First-principles data

r²SCAN gives a Cu atom occupying a Ge lattice site (Cu_{Ge}) in GeSi3 in P-4m2 (ordered alloy) a distance from the Cu atom to its nearest neighbour, Si (charge 0) of 2.30 Å, a displacement of the Cu atom from the lattice site (charge 0) of 0.01 Å, a distance from the Cu atom to its nearest neighbour, Si (charge -1) of 2.26 Å, a displacement of the Cu atom from the lattice site (charge -1) of 0.07 Å, a distance from the Cu atom to its nearest neighbour, Si (charge -2) of 2.25 Å and a displacement of the Cu atom from the lattice site (charge -2) of 0.04 Å.
HSE gives Cu on Si's site in diamond cubic Si in Fd-3m a distance from the Cu atom to its nearest neighbour, Si (charge +1) of 2.30 Å, a displacement of the Cu atom from the lattice site (charge +1) of 0.17 Å, a distance from the Cu atom to its nearest neighbour, Si (charge 0) of 2.27 Å, a displacement of the Cu atom from the lattice site (charge 0) of 0.12 Å, a distance from the Cu atom to its nearest neighbour, Si (charge -1) of 2.26 Å and a displacement of the Cu atom from the lattice site (charge -1) of 0.07 Å.